Computed values

rhombohedral FeCsF6 (space group R-3m)
functional: HISS
net magnetization: 0.38 μB per atom

tetragonal YEu4Ba (space group P4/mmm)
functional: hybrid DFT (HSE06)
remark: doubtful: it relaxed to a cell whose proportions differ from the given one's by over 8%
net magnetization: 4.99 μB per atom

trigonal Ti2VS3Se3 (space group P3m1)
functional: HISS
net magnetization: 0.14 μB per atom

tetragonal AgOsO4 (space group I-4)
functional: DFT (r2SCAN)
remark: doubtful: it relaxed to a cell whose proportions differ from the given one's by over 8%
net magnetization: 0.16 μB per atom

MnZnSi (space group I4/mmm)
functional: MGGAC
remark: doubtful
net magnetization: 0.26 μB per atom

MgMnCo4Au2N2 (space group I4/mmm)
functional: DFT (r2SCAN)
net magnetization: 0.95 μB per atom

MnRhPtGa (space group F-43m), on the lattice of MnRhPtAl
functional: rSCAN
net magnetization: 1.23 μB per atom

cubic MnGe4 (space group Im-3m)
functional: DFT (LDA)
net magnetization: 0.42 μB per atom

cubic CdMn4Nb (space group F-43m)
functional: rSCAN
net magnetization: 2.16 μB per atom

monoclinic Pd2ZrCeSb2 (space group C2/m), uniaxial strain ∥ [11-20]: +1.5%
functional: DFT (PBEsol)
net magnetization: 0.00 μB per atom

VFeF6 (space group R-3)
functional: rev-vdW-DF2+U
net magnetization: 0.38 μB per atom

SrFe2S4 (space group I4/m), on the lattice of BaFe2S4
functional: TASK
net magnetization: 0.00 μB per atom

tetragonal Al3Rh2Mn (space group P4/mmm), (001) in-plane biaxial strain of -0.75%
functional: optB88-vdW
net magnetization: 0.37 μB per atom

HfPtNi2 (space group P4/mmm), on the lattice of HfPtPd2
functional: DFT (PBEsol)
net magnetization: 0.00 μB per atom

orthorhombic PtNO2F6 (space group Cmmm), at 6 gigapascals
functional: r2SCAN+D3(BJ)
net magnetization: 0.10 μB per atom

tetragonal Cu4Ti3 (space group I4/mmm), (001) in-plane biaxial strain of -1%
functional: DFT (PBEsol)
net magnetization: 0.05 μB per atom